Compound; System; Method; Remark; NQCC C_Q for ¹⁷O [MHz]; η (EFG)
amorphous InGaZnO4 of low density (5.24 g/cm³); "O atom (bonded to 1 Ga and 2 Zn; 3.84 Å from the defect) at interstitial H (charge -1; as a hydroxyl; nearest metals Zn at 2.5 Å, Ga at 2.5 Å, In at 2.6 Å, In at 2.7 Å and Zn at 3.0 Å)"; r²SCAN; "such values missed their lab check; a learned potential made the glass; metals trap two of the electrons, and in HSE06 such forms are almost never as stable as charge +1; includes a lasting rearrangement of the glass"; 4.96; 0.40